SnSi2O6 (C222)
functional: HSE06
remark: doubtful: the cell and its end members may not have kept one structure
mixing enthalpy with respect to P6222 SiO₂ and P6222 SnO₂: 1.216 meV per atom